Relaxed structures from a DFT study of NH adsorbed on bare monoclinic HfO2(-111)

They can include metastable forms and reference structures, such as a clean host or a free molecule. Learned potentials proposed many of the starting structures, and made any amorphous part.

A slab (HHf36NO72), relaxed in r2SCAN+rVV10 with the first 36 atoms held:
110
Lattice="11.8704 0 0 -4.9449 11.0328 0 0 0 26" pbc="T T F"
O 7.925 3.174 5
O 2.319 6.852 5
O -3.286 10.529 5
O 10.59 0.415 5.448
O 4.985 4.093 5.448
O -0.62 7.771 5.448
O 4.385 0.5 5.553
O -1.22 4.177 5.553
O 5.045 7.855 5.553
O 8.164 0.628 5.949
Hf 9.442 2.306 5.904
O 2.559 4.306 5.949
Hf 3.837 5.984 5.904
O -3.046 7.983 5.949
Hf -1.768 9.662 5.904
O 1.771 1.988 6.135
O 8.036 5.665 6.135
O 2.431 9.343 6.135
Hf 3.791 2.556 6.16
Hf -1.815 6.234 6.16
Hf 4.451 9.911 6.16
Hf 6.25 0.095 6.445
Hf 0.579 0.316 6.425
Hf 0.645 3.773 6.445
Hf 6.844 3.994 6.425
Hf 6.91 7.45 6.445
Hf 1.239 7.671 6.425
O 5.826 2.099 6.943
O 0.221 5.776 6.943
O 6.486 9.454 6.943
O -0.571 2.208 7.154
O 5.695 5.886 7.154
O 0.089 9.564 7.154
O 8.513 3.061 7.492
O 2.908 6.738 7.492
O -2.697 10.416 7.492
O 3.74 2.908 8.128
O -1.861 6.571 8.13
O 4.396 10.267 8.132
O 6.636 0.172 8.499
O 1.039 3.862 8.497
O 7.297 7.538 8.492
O 0.228 0.265 8.734
O 6.49 3.947 8.729
O 0.895 7.623 8.736
Hf 5.492 2.031 9.047
Hf -0.112 5.694 9.032
Hf 6.135 9.381 9.03
O 4.216 0.426 9.195
O -1.387 4.109 9.19
O 4.86 7.793 9.154
Hf -0.278 2.246 9.275
Hf 5.978 5.921 9.272
Hf 0.373 9.597 9.269
Hf 8.536 3.533 9.498
Hf 2.935 7.228 9.501
Hf -2.673 10.894 9.487
O 9.663 1.671 9.592
O 4.047 5.361 9.612
O -1.575 9.025 9.56
Hf 8.37 0.093 9.749
Hf -2.837 7.436 9.728
Hf 2.782 3.749 9.752
O 1.772 1.838 10.044
O 8.036 5.518 10.032
O 2.417 9.211 10.073
O 7.244 1.92 10.253
O 1.62 5.599 10.289
O -4.005 9.266 10.274
O 4.474 2.847 10.637
O -1.077 6.563 10.645
O 5.169 10.225 10.656
O 6.049 6.544 11.243
O -0.218 2.751 11.28
O 0.355 10.024 11.29
O 8.902 3.579 11.624
O 3.223 7.267 11.622
O -2.41 10.897 11.598
O -3.156 7.37 11.823
O 8.048 0.047 11.856
O 2.452 3.691 11.865
O 6.455 3.862 12.226
Hf 1.446 1.788 12.337
Hf 7.687 5.484 12.29
Hf 2.024 5.702 12.33
Hf -3.64 9.353 12.315
Hf 7.698 2.064 12.362
Hf 2.067 9.172 12.36
O 0.219 0.13 12.595
O 5.698 1.409 12.573
Hf 4.5 3.264 12.639
Hf -1.128 6.889 12.61
Hf 5.127 10.601 12.623
O 0.892 7.494 12.68
O 0.114 5.173 12.844
Hf -1.138 3.484 12.875
Hf 5.086 7.169 12.854
O 6.361 8.854 12.915
Hf -0.641 10.726 12.857
O 9.556 1.614 13.229
O 3.897 5.303 13.213
O -1.763 8.967 13.247
O 3.323 1.621 13.291
O -2.324 5.371 13.314
O 3.921 9.059 13.326
O 6.583 6.23 13.735
O 0.387 2.61 13.771
O 0.971 10.042 13.779
N 6.08 2.028 13.884
H 6.001 1.256 14.552
